First-principles data

| compound | symmetry | system | theory | remark | result |
|---|---|---|---|---|---|
| I3MnRb | P63/mmc | Co on the Mn site, 1 in 6 | PBE0 | doubtful | calculated largest spacing between adjacent energy levels near the Fermi level 3.618 eV |
| calcium fluorotitanate | Fm-3m | - | HSE06 hybrid DFT | - | calculated minimum direct energy gap 7.075 eV |
| Al4GeN6Zn | Cm | C on the N site (site 4 of 4), 1 in 18 | r2SCAN meta-GGA | - | net spin magnetic moment per cell 1 Bohr magnetons; largest on-site spin moment 0.408 Bohr magnetons |
| Cu2O5W | C2/m | N on the O site (4-fold site), 1 in 20 | r2SCAN meta-GGA | - | lattice parameter a 9.495 Å; cell length b 6.505 Å; c-axis length 8.126 Å; average distance from the impurity site to the 4 nearest atoms 1.902 Å; relative variation of the volume per atom 0.152 % |
| Sc2Se | P-3m1 | I on the Se site, 1 in 9 | MACE-MPA-0 (machine-learned potential) | - | substitutional energy 2.2 eV |
| GePtTe (010) | Pca21 | 6.3 Å film | r2SCAN meta-GGA | - | calculated minimum direct energy gap 0.826 eV |
| CdHg2S3 | Cmc21 | - | HSE06 hybrid DFT | - | calculated band-gap energy 1.0 eV |
| zirconium disulphide | - | Se on the S site in a sheet, 3.12% Se | MS0 | doubtful: the result may have an error that comes from the set-up or the analysis | EA 5.1 eV |
| AgCa2Y | P4mm | - | GGA-PBEsol | - | bulk elastic modulus 31 GPa |
| ordered In0.4Al0.6N | C2 | - | HSE06 hybrid DFT | - | calculated largest spacing between adjacent energy levels near the Fermi level 2.981 eV; calculated HOMO-LUMO energy gap ΔEHL 2.981 eV |
| ordered Mg0.875Zn0.125O | P4/mmm | neutral Mg vacancy (site 4 of 4), 32-atom cell | GGA-PBEsol | doubtful: the moment doesn't fit the electron count, so bands are partly filled on this k-mesh | net spin magnetic moment per cell 1.657 Bohr magnetons; largest on-site spin moment 0.160 Bohr magnetons |
| CoNi2 (0001) | P-3m1 | 12.0 Å film | rVV10 | - | WF 5.2 eV |
| thoreaulite (O6SnTa2) | - | - | AM05 | - | calculated band-gap energy 2.2 eV |
| Pt12W (001) | Im-3 | 7.4 Å film | MACE-MPA-0 (machine-learned potential) | - | surface energy 1.9 J m-2 |
| CaMgO16P4Sn2 | C2/m | - | r2SCAN meta-GGA | - | conduction-band effective mass 0.60 m₀ |
| rhombohedral perovskite CuLaO3 | - | S on the O site, 1 in 24 | r2SCAN meta-GGA | - | substitutional energy 3.3 eV |
| Mo2O9Zn3 | P21/m | Ag on the Zn site (site 3 of 3), 1 in 6 | GGA-PBEsol | - | lattice parameter a 7.828 Å; cell length b 7.111 Å; c-axis length 8.380 Å; average distance from the impurity site to the 5 nearest atoms 2.175 Å; relative variation of the volume per atom 2.167 % |
| ordered Hf1.5Zr1.5Fe4In | Cm | - | HSE06 hybrid DFT | - | DOS near EF (about ±0.4 eV) 0.428 states/eV per atom; formation energy referenced to the R-3m phases of Hf3Fe4In and Zr3Fe4In -7.477 meV/atom |
| Ga2LaZr2 (100) | I4/mmm | 8.5 Å film | r2SCAN+SOC | - | WF 3.4 eV |
| Bi2Cs2Lu2S | I4/mmm | neutral Lu vacancy, 35-atom cell | GGA-PBEsol | - | DOS near EF (about ±0.4 eV) 0.311 states/eV per atom |
| B2LaNRh2 | I4/mmm | - | r2SCAN+D3(BJ)-ATM | - | DOS near EF (about ±0.4 eV) 0.162 states/eV per atom |
| CCo2CrGa | P4/mmm | neutral Ga antisite on the Co site, 30-atom cell, from the pure elements | r2SCAN meta-GGA | doubtful | formation energy E_f 1.8 eV |
| Pd5Si2Y2 | P4/mmm | neutral Si vacancy, 36-atom cell | r2SCAN meta-GGA | - | DOS near EF (about ±0.4 eV) 0.354 states/eV per atom |
| In2SiO5 | P-1 | neutral Si vacancy (site 1 of 2), 32-atom cell, from the pure elements | r2SCAN meta-GGA | - | formation energy E_f 15.0 eV |